At the HSE level, a Ga substitutional on B in tetragonal CuHg₂BSe₄ [No. 82] (1/5 substitution) shows a theoretical widest gap near the Fermi level of 0.713 eV and a theoretical gap between filled and empty levels of 0.713 eV.

According to HSE, an Al substitutional on Be in tetragonal BeHgS₂ [No. 115] (1/8 substitution) has a theoretical widest gap near the Fermi level of 1.902 eV and a theoretical gap between filled and empty levels of 0.000 eV.

According to GGA-PBEsol, trigonal Ga₂AlAs₃ [No. 156] has a theoretical widest gap near the Fermi level of 0.711 eV and a theoretical gap between filled and empty levels of 0.711 eV.

According to r2SCAN+D3(BJ)-ATM, a neutral Cs vacancy defect in rhombohedral CsLaTe₂ [No. 166] (28-atom supercell) has a theoretical widest gap near the Fermi level of 2.066 eV and a theoretical gap between filled and empty levels of 0.000 eV.

According to HISS, Au substituting for Cu in Ag3CuF8 [R-3m] (1 in 4) has a theoretical widest gap near the Fermi level of 1.268 eV, a theoretical gap between filled and empty levels of 0.049 eV, a net spin moment of the cell of 0.000 μB and a largest spin moment on one atom of 1.314 μB.

According to GW (G₀W₀@r2SCAN), monoclinic Sr₄BiBr₅ [No. 12] has a theoretical widest gap near the Fermi level of 2.530 eV and a theoretical gap between filled and empty levels of 2.530 eV.

According to LDA, a neutral Se-on-Sn antisite defect (next to 4 Se) in tetragonal ZrSnSe₂S₂ [No. 81] (24-atom supercell) has a theoretical widest gap near the Fermi level of 0.926 eV and a theoretical gap between filled and empty levels of 0.926 eV.

According to optB86b-vdW, Si substituting for As (next to 2 Al and 2 In) in In2AlAs3 [C2221] (1 in 12) has a theoretical widest gap near the Fermi level of 0.293 eV and a theoretical gap between filled and empty levels of 0.000 eV.